Computed values

Ba3RuO6 (111) surface (P21/c, monoclinic) | r²SCAN | ionization potential 4.5 eV
CaCuGe2O6 (010) surface (C2/c, monoclinic) | r²SCAN | ionization potential 6.3 eV
LiAl5O8 (100) surface (F-43m, cubic) | r²SCAN+rVV10 | ionization potential 5.5 eV
CuAl3As2Se2 (001) surface (P-4m2, tetragonal) | r²SCAN+rVV10 | ionization potential 6.0 eV
dolomite-type barium titanium borate (10-14) surface | r²SCAN | ionization potential 6.2 eV
Cs2BaNb2O7 (001) surface (C2/m, monoclinic) | r²SCAN | ionization potential 3.3 eV
Cd2ZnTe3 (010) surface (Cc, monoclinic) | r²SCAN | ionization potential 5.5 eV
AuS2Br (010) surface (C2221, orthorhombic) | r²SCAN+rVV10 | ionization potential 6.3 eV
CuCdAlTe3 (010) surface (Cm, monoclinic) | r²SCAN+rVV10 | ionization potential 5.1 eV
Cu2GeO3 (Cc), (010) surface | r²SCAN | ionization potential 5.0 eV
AgGa5O8 (100) surface (F-43m, cubic) | r²SCAN | ionization potential 5.2 eV
Sr2La2O5 (Cmcm), (130) surface | r²SCAN+rVV10 | ionization potential 3.6 eV
CdIn4Sb4S (010) surface (Cm, monoclinic) | r²SCAN+rVV10 | ionization potential 5.0 eV
As4S5 (P21/m), (10-1) surface | r²SCAN+rVV10 | ionization potential 6.2 eV
zinc aluminum sulfide (ZnAl2S4) (I-4, tetragonal), (100) slab | r²SCAN | ionization potential 6.6 eV
tricalcium diarsenide (Ca3As2) (R-3c, rhombohedral), (01-12) slab | r²SCAN | ionization potential 4.1 eV
raspite (PbWO4) (P21/c), (001) surface | r²SCAN+rVV10 | ionization potential 6.7 eV
SrScF5 (111) surface (C2/c, monoclinic) | r²SCAN | ionization potential 8.9 eV
cubic mercury(II) telluride (100) surface (F-43m, cubic) | r²SCAN+rVV10 | ionization potential 5.1 eV [experiment: HgTe (F-43m): ionisation energy 5.5 eV (photoelectric threshold)]
Bi2Ge2Se5 (0001) surface (P-3m1, trigonal) | r²SCAN+rVV10 | ionization potential 5.6 eV
AsN9 (011) surface (P21/c, monoclinic) | r²SCAN+rVV10 | ionization potential 7.1 eV
popovite (Cu5O2(AsO4)2), (110) slab | r²SCAN+U+rVV10 | ionization potential 6.9 eV
BiTiNbO6 (110) surface (Pna21, orthorhombic) | r²SCAN | ionization potential 5.8 eV
Cd2SiAs4 (001) surface (Pnma, orthorhombic) | r²SCAN | ionization potential 5.0 eV